At the rev-vdW-DF2 level, InTa3Bi5 (space group P6/mmm) (-3% biaxial strain in the (10-10) plane) shows an average DOS within approximately ±0.2 eV of the Fermi level of 0.538 states/eV per atom.
According to DFT (r2SCAN), Ag3Pd3Sn2 (space group R3m) (+2.25% shear strain between [0001] and [1-100]) has an average DOS within approximately ±0.2 eV of the Fermi level of 0.309 states/eV per atom, a strain energy per atom of 0.606 meV atom⁻¹ and a shear stress σs of 0.486 GPa.
According to r2SCAN+rVV10, TaCo3 (space group Pmmn) has an average DOS within approximately ±0.2 eV of the Fermi level of 0.722 states/eV per atom, a spin polarisation near the Fermi level of -49.49 % and a largest local magnetic moment (spin contribution) of 1.476 μB.
According to r2SCAN-L, BaMn2Sn2 (space group I4/mmm) has an average DOS within approximately ±0.2 eV of the Fermi level of 0.327 states/eV per atom and a largest local magnetic moment (spin contribution) of 3.727 μB.
According to OFR2, WRu3FeSi5 (space group P4mm) has an average DOS within approximately ±0.2 eV of the Fermi level of 0.434 states/eV per atom.
According to DFT (r2SCAN), lead dioxide (PbO2) (space group I4_1/amd) (+3% biaxial strain in the (100) plane) (remark: doubtful) has an average DOS within approximately ±0.2 eV of the Fermi level of 0.620 states/eV per atom.
According to optB86b-vdW, ScCo2Ga2 (space group I4/mmm) has an average DOS within approximately ±0.2 eV of the Fermi level of 0.660 states/eV per atom.
At the DFT (r2SCAN) level, TiPd3 (space group Pmmn) (+1.5% biaxial strain in the (001) plane) (remark: doubtful: the average over energy may be far from the value at the Fermi level itself, and can even change the other way) shows an average DOS within approximately ±0.2 eV of the Fermi level of 0.503 states/eV per atom.